First-principles data

Formula & Symmetry & Case & Method & Remark & Result \\
\hline
amorphous SiO2 with 4.1 OH per nm² & - & reaction Ru(PhEt)(Et-chd) → Ru(PhEt)* + Et-chd (Ru(PhEt)(Et-chd) = (1-ethyl-1,4-cyclohexadiene)(ethylbenzene)ruthenium) at a full inhibitor layer of (dimethylamino)trimethylsilane (bound by SiMe3(NMe2) + H* → SiC3H9* + C2H7N; 2.8 per nm²), less one molecule per cell,, 1.45 nm² cell & optB88-vdW//r²SCAN+rVV10 & not checked against measurements; a spectator ligand has slipped on or left its metal; one patch of a glass that a learned potential made; the slab has a lower form & ΔE$_{r}$ for non-interacting reactants going to non-interacting products 1.98 eV \\
Mg1 O1 & No. 225 & Cr-on-Mg substitution, global-minimum configuration found for each charge state & HSE06 & the supercell may bias an open shell's anisotropy; not checked against measurements & CTL (+2/+1) referenced to the valence band edge, cell volume changed hydrostatically by -1.5% 0.553 eV; CTL (+2/+1) referenced to the valence band edge, cell volume changed hydrostatically by +1.5% 0.608 eV; (+2/+1) transition level above the valence band maximum under -2% biaxial (001) in-plane strain, for the lowest-energy orientation 0.507 eV; (+2/+1) transition level above the valence band maximum under +2% biaxial (001) in-plane strain, for the lowest-energy orientation 0.623 eV; ε(+2/+1) − E$_{VBM}$ for the lowest-energy orientation under [110] uniaxial stress at -1% strain 0.539 eV; ε(+2/+1) − E$_{VBM}$ for the lowest-energy orientation under [110] uniaxial stress at +1% strain 0.548 eV \\
amorphous In-Ga oxide (In:Ga = 3:1) & - & O atom (neighbours In at 2.06 Å (which has 6 O), In at 2.07 Å (6 O), In at 2.14 Å (4 O); 3.14 Å from the defect) at an O vacancy holding one H (charge 0; as H on metal; the missing O was bonded to 2 In and 1 Ga; nearest metals In at 2.0 Å, In at 2.1 Å, In at 3.4 Å, In at 3.5 Å and In at 3.7 Å) & HSE06 on r²SCAN geometries & not checked against measurements; a learned potential made the glass; this form is never the stable one in HSE06 & ¹⁷O isotropic hyperfine coupling constant -59.5 MHz; smallest-magnitude ¹⁷O A-tensor principal component -44.3 MHz; intermediate-magnitude principal component of the oxygen-17 hyperfine interaction -44.3 MHz; ¹⁷O hyperfine tensor eigenvalue of greatest magnitude -89.9 MHz \\
Ir & Fm-3m & randomly placed P atoms on Ir sites, 2.9 per 100 lattice sites & r²SCAN on PBEsol geometries & - & N(E$_{F}$) 0.86 states/(eV atom) \\
amorphous HfO2 with 6.7 OH per nm² & - & reaction O-H* + MoO2Cl2 → O-MoO2Cl* + HCl at a full inhibitor layer of aniline (bound by aniline + OH* → C6H6N* + H2O; 4.2 per nm²), less one molecule per cell,, 1.19 nm² cell & r²SCAN+rVV10 & one patch of a glass that a learned potential made & H–Cl distance of the forming or breaking bond in the activated complex 1.44 angstrom; Mo–O distance of the forming or breaking bond in the activated complex 1.89 angstrom; O–H distance of the forming or breaking bond in the activated complex 1.40 angstrom; Mo–Cl distance of the forming or breaking bond in the activated complex 2.72 angstrom \\
Ru & No. 194 & substitutional Y on the Ru site at a prismatic ⟨a⟩ edge dislocation, Burgers vector b = 1/3⟨11-20⟩, dislocation line ∥ [0001], glide plane (1$\bar{1}$00), defect spacing along the line 8.5 Å & PBEsol & - & d$_{NN}$(Y) in the bulk 2.72 angstrom; Löwdin charge of Y in the bulk -0.29 e \\
Ca-doped m-Hf$_{0.5}$Zr$_{0.5}$O$_{2}$ (P21/c), 6.25 cat% Ca, with 3.12% compensating O vacancies & - & stress-free, Hf$_{15}$Zr$_{15}$Ca$_{2}$O$_{62}$ SQS supercell, one configuration & r²SCAN+rVV10 & - & average clamped static dielectric constant 18.0; lowest principal static dielectric constant at constant strain 15.1; middle eigenvalue of the static dielectric tensor at fixed strain 19.0; largest principal static ε$_{r}$ at constant strain 20.0 \\
cubic diamond (C) & - & substitutional N dopant adjacent to a H interstitial defect, global-minimum configuration found for each charge state & r2SCAN & - & charge-state +1 relaxation volume, Fermi level pinned to the valence band edge 4.6 Å^3; V$_{rel}$ (q = +1, E$_{F}$ = CBM) 5.5 Å^3; ∂E^f/∂ε$_{biax}$, (001) plane, tensile ε > 0, q = +1, E$_{F}$ = VBM -233 meV/%; dE_f/dε for uniaxial stress ∥ [110] (ε > 0 in tension, q = +1, E$_{F}$ = E$_{VBM}$, min. over orientations) -225 meV/%; formation energy change per unit tensile strain under [110] uniaxial stress, highest value over orientations, q = +1, E$_{F}$ at the valence band maximum -5 meV/% \\
Ruddlesden-Popper-type Sr$_{3}$Ti$_{2}$O$_{7}$ & - & (001) film coherently strained by -1% in plane, I4/mmm, undistorted RP cell frame with a ≤ b & PBEsol on r²SCAN+rVV10 geometries & this method missed its lab check & optical dielectric constant ε$_{opt}$ (E ∥ a) 5.57; optical dielectric constant along the b axis 5.57; c-axis electronic dielectric constant 5.23 \\
Hf-doped SrTiO$_{3}$ perovskite (1 Hf replacing Ti per 4 f.u.) & - & sp. gr. P1, zero external stress & r²SCAN+rVV10 & not checked against measurements; its symmetry isn't settled & Hf-site ECoN 6; maximum Hf displacement from the ideal position 0.02 angstrom; average length of the bonds to titanium 1.950 angstrom; min. Ti bond length 1.858 angstrom; Ti-site ECoN 5.8; maximum Ti displacement from the ideal position 0.12 angstrom \\
Al3 Sc1 & No. 221 & Ga-on-Sc substitution & LAK + defect scattering theory & not checked against measurements & residual resistivity per atomic percent in the dilute limit 13.9 μΩ cm per at.% \\
gaseous tetraethoxohafnium (Hf(OEt)4) & - & C atom (bonded to 2 H, O and C; one of 4 alike), single molecule in vacuum & RPBE ΔSCF on r²SCAN+rVV10 geometries & its lab check passed, but lacked some of these elements & C 1s binding energy (referenced to the vacuum level, calibrated to one measured line) 291.70 eV; carbon 1s core-electron binding energy shift (ΔCEBE) from C bonded to 4 H in gaseous CH$_{4}$ 0.86 eV \\
dissociation of cyclo[CH$_{2}$CH$_{2}$CH$_{2}$CH$_{2}$CH$_{2}$CH$_{2}$]* into cyclo[CH$_{2}$CH$_{2}$CH$_{2}$CH$_{2}$CH$_{2}$CH]* and H* on the Si-terminated (112) surface of tetragonal MoSi$_{2}$ & - & - & rev-vdW-DF2 & not checked against measurements & reaction energy for separately adsorbed reactants and products -0.75 eV \\
excess Cu atom in non-crystalline ZnSnO$_{3}$ & - & E$_{F}$ halfway between the valence and conduction band edges & DD-PBE0 on r²SCAN geometries & not checked against measurements; a learned potential made the glass & most stable charge state 2 e \\
the reaction 2 MoOF4(g) + 3 H2(g) → Mo(s) + MoO2F2(g) + 6 HF(g) & - & - & RPBE//rev-vdW-DF2 & this method missed its lab check, putting depositions too far uphill & ΔE$_{elec}$ of reaction 1.81 eV; reaction free energy at 200 °C with each gas at 1 bar 0.64 eV; reaction free energy at 300 °C with each gas at 1 bar 0.32 eV; reaction free energy at 400 °C with each gas at 1 bar 0.01 eV \\
reactant complex of the gas-phase abstraction Ir(EtCp)(cod) + CH3 → Ir(cyclo[CH2CH2CHCHCH2CHCHCH])(EtCp) + CH4 & - & doublet; cod: 1,5-cyclooctadiene & PW6B95-D3(BJ)//ωB97X-D3(BJ) & not checked against measurements & relative enthalpy at 298 K (vs. separated reactants) -7.3 kJ mol⁻¹ \\
germanium (space group Fd-3m) substitutionally doped with gallium to 8.1×10²⁰ atoms/cm³ (1.85 atomic percent) & - & periodically doped with neutral impurities, r2SCAN cell parameters from before doping, excluding SOC, CB edge read at the L point & HSE06 on r²SCAN geometries & not checked against measurements & cell volume times rms matrix element of the dopant potential between valence states separated by 0.64 Å⁻¹ and lying 0.47 eV from the band edge 22 eV Å³ \\
amorphous oxide of Ga and Zn in the atomic ratio 1:2 & - & Ga atom (neighbours O at 1.87, 1.88, 2.08 and 2.09 Å; nearest metal Zn at 2.85 Å; 1.94 Å from the defect) with the most spin in its sphere at an O vacancy (charge +1; the missing O was bonded to 1 Ga and 3 Zn; nearest metals Ga at 1.9 Å, Zn at 2.2 Å, Zn at 2.3 Å, Zn at 2.5 Å and Zn at 3.5 Å) & r2SCAN & not checked against measurements; a learned potential made the glass; it may ionize in a larger cell; this method's Ga and In couplings were 30 to 70% too small in two measured radicals; the isotropic part lacks core polarization; this form is never the stable one in HSE06 & Ga-69 isotropic HFCC 2533 MHz; smallest-magnitude principal component of the ⁶⁹Ga HFC tensor 2477 MHz; intermediate-magnitude ⁶⁹Ga A-tensor principal component 2480 MHz; largest-magnitude principal value of the ⁶⁹Ga hyperfine tensor 2642 MHz \\
surface decomposition of SiBrCl* to SiBr* + Cl* on the Si termination of Mo$_{3}$Si(110) & - & - & harmonic transition-state theory on optB88-vdW//rev-vdW-DF2 & the same calculation in rev-vdW-DF2 missed its lab check on barriers & log10 of the forward rate constant in s⁻¹ at 200 °C 8.1; log10 of the forward rate constant in s⁻¹ at 300 °C 8.9; log10 of the forward rate constant in s⁻¹ at 400 °C 9.5; 300 °C reverse rate constant per site at unit coverages, log10(k/s⁻¹) 9.7 \\
aqueous equilibrium [Ni(C4H5O6)(H2O)4]⁺ + H2O ⇌ [Ni(C4H4O6)(H2O)5] + H⁺ & - & ligand, in any protonation state: L-tartrate & r²SCAN-D4/SMD//B3LYP-D4 with no outer waters and a literature proton hydration energy & the same calculation in ωB97M-V/SMD missed its lab check; the method's mean absolute error on like measurements is 4.0 log units & acid dissociation exponent at 25 °C 1.4 \\
tetragonal P42/nmc Hf$_{0.5}$Zr$_{0.5}$O$_{2}$ with Y and Ta substituting 3.12% and 3.12% of the cations, respectively & - & stress-free, Hf$_{15}$Zr$_{15}$YTaO$_{64}$ SQS supercell, one configuration & r²SCAN+rVV10 & - & effective coordination of Y atoms 7.7; average bond distance of Y to its bonded neighbors 2.295 angstrom; effective coordination of Hf atoms 6.6; average bond distance of Hf to its bonded neighbors 2.140 angstrom; effective coordination of Zr atoms 6.7; average bond distance of Zr to its bonded neighbors 2.152 angstrom \\
1T-PtSe$_{2}$-monolayer-supported W3 cluster & - & putative global minimum, unreacted with the surface & r²SCAN+rVV10 & this method missed its lab check; includes a reaction with the surface; rests on an intact structure that is metastable against reacting with the surface; the flat form isn't level & energy per atom to break the cluster up completely into isolated adatoms on the surface -2.27 eV; energy cost of splitting off one atom as an isolated adatom -0.53 eV \\
first transition state for cleavage of the Si-N bond in the silicon nitride cluster model Si(NH$_{2}$)$_{2}$F-NHSiH$_{3}$ by aqueous HF$_{2}$⁻ & - & 2 further explicit waters, etchant at 1 mol/L, associative path; at this point: Si-F forms & ωB97M-V/SMD//B3LYP-D4 & - & Wiberg bond index (WBI) for the Si-N bond to the departing group 0.77; IAO atomic charge at the Si centre 1.85 e; IAO charge q(N) of the leaving atom -1.20 e; Wiberg bond order (WBO) of the forming silicon–fluorine bond 0.12 \\
CH$_{3}$C(C)OH on the Ru/Si-terminated CsCl-type RuSi(110) surface & - & - & optB88-vdW//rev-vdW-DF2 & the same calculation in rev-vdW-DF2 missed its lab check & formation energy relative to CH$_{4}$(g), H$_{2}$O(g) and H$_{2}$(g) 3.09 eV \\